Computed values

When Rb4PrHo3Se8 (R-3m) is calculated with r2SCAN+rVV10 shifted to the HSE06 gap, the long-wavelength index of refraction is 2.27, the ε_inf is 5.17, the index of refraction at 589 nm is 2.42, the long-wavelength Δn is 0.112, the birefringence at 589 nm is 0.158 and the lowest photon energy with direct absorption coefficient α_dir ≥ 1 μm⁻¹ is 3.30 eV.

When TiWO4 (P2/m) is calculated with r2SCAN+U, the Ti 3d electron count per atom (filled states) is 1.8, the Ti 3d-band center vs. VBM (occupied states) is -5.35 eV, the W 5d electron count per atom (filled states) is 3.5, the W 5d-band center vs. VBM (occupied states) is -4.25 eV, the O 2p electron count per atom (filled states) is 4.9 and the O 2p-band center vs. VBM (occupied states) is -4.82 eV.

When LaMgPd2Al (P4/nmm) is calculated with r²SCAN, the wavelength at the reflectance minimum is 410 nm and the R at the reflectance dip is 37 %.

We ran r²SCAN on NbV2W2 (R-3m) and found that its Nb 4d electron count per atom (filled states) is 4.4, its barycentre of the filled part of the Nb 4d band referenced to the Fermi energy is -2.24 eV, its V 3d electron count per atom (filled states) is 3.9, its barycentre of the filled part of the V 3d band referenced to the Fermi energy is -1.40 eV, its W 5d electron count per atom (filled states) is 5.1 and its barycentre of the filled part of the W 5d band referenced to the Fermi energy is -2.15 eV.

We ran r2SCAN+rVV10 on FrGeCl3 (R3m) and found that its m*_DOS (electrons) is 1.1 m_e, its effective density of states for electrons at T = 300 K is 3.1e+19 cm⁻³, its energy of the next conduction band above the lowest one is 0.00 eV, its effective hole mass is 0.28 m_e, its hole density-of-states effective mass is 0.27 m_e and its 300 K effective density of valence-band states NV is 3.5e+18 cm⁻³.

When CaFeTa2N4 (Cmcm) is calculated with r²SCAN, the magnetic moment is 0.00 Bohr magnetons per atom.

We ran r2SCAN+rVV10 on Ag2AlSnTe4 (I-4) and found that its ⟨V_Bader⟩(Ag) is 25.5 Å^3, its ⟨V_Bader⟩(Al) is 8.8 Å^3, its ⟨V_Bader⟩(Sn) is 29.9 Å^3 and its ⟨V_Bader⟩(Te) is 43.3 Å^3.

We ran r2SCAN+U+rVV10 on VO2Te (C2/m) (remark: metallic, and in good metals electrons carry most of the heat) and found that its bulk/shear modulus ratio is 2.29, its compressional wave velocity is 4.18 km/s, its transverse elastic wave velocity vt is 2.20 km/s, its vm is 2.46 km/s, its Debye temperature TD is 290 K and its minimum phonon thermal conductivity is 0.75 W m-1 K-1.

When ZnAl2Se4 (Pm) is calculated with r2SCAN+rVV10, the electron effective mass at 21° from the c axis is 0.18 m_e, the electron effective mass me* along the b direction is 0.19 m_e and the electron effective mass at 21° from the normal to the bc plane is 0.22 m_e.

When CdBrCl (R3m) is calculated with r2SCAN+rVV10, the ab-plane hole mass is 2.0 m_e and the hole effective mass along [001] is 10 m_e.

When CuOF2 (C2/m) is calculated with r2SCAN+rVV10, the intralayer electron effective mass is 5.4 m_e, the m*_DOS (electrons) is 23 m_e, the effective density of states for electrons at T = 300 K is 2.7e+21 cm⁻³, the energy difference from the first conduction band to the next with the same spin is 0.00 eV, the effective hole mass is 9.6 m_e and the in-plane hole effective mass m*h,∥ is 6.4 m_e.

We ran r2SCAN+rVV10 on La2YScTe4 (P2/m) and found that its E_form is -1.62 eV per atom.

When NaSrAlH6 (F-43m) is calculated with r2SCAN + spin-orbit coupling, the energy separation of the spin-split valence bands is 0.00 meV and the CB spin splitting is 0.00 meV.

When ZnInF5 (C2/c) is calculated with r2SCAN + spin-orbit coupling, the energy separation of the spin-split valence bands is 0.00 meV, the valence-band spin-splitting coefficient α is 0.00 eV Å, the CB spin splitting is 0.00 meV and the CB spin-splitting coefficient α is 0.00 eV Å.

We ran r2SCAN+rVV10 on In4SeS5 (Pmmn) and found that its principal component of the electric field gradient at the selenium site is -18.8 ×10²¹ V/m² and its quadrupole asymmetry parameter for selenium is 0.25.

When KNa2TlCl6 (R3) is calculated with r2SCAN+rVV10, the ab-plane hole mass is 18 m_e and the hole effective mass along [001] is 34 m_e.